DFT results

* BaGaSr in F-43m: GGA-PBEsol elastic tensor component C44 7.92 GPa, unscreened plasma energy averaged over polarisation directions 2.511 eV, direction-averaged ρλ 24.68 10⁻¹⁶ Ω m², Voigt-Reuss-Hill Poisson ratio ν_VRH 0.272, polycrystalline P-wave velocity 2.959 km/s, transverse wave speed cT in a polycrystalline solid 1.655 km/s
* IrMoPt in I4mm: OFR2 enthalpy of formation -0.27 eV/atom
* barium triselenide in Pc: r²SCAN (remark: doubtful: it relaxed to a cell whose proportions differ from the given one's by over 8%) B0 25 GPa
* AgGeIn2Sr in I4mm: PET-MAD-S 1.6 (machine-learned potential) elastic tensor component C44 24.83 GPa, Voigt-Reuss-Hill Poisson ratio ν_VRH 0.305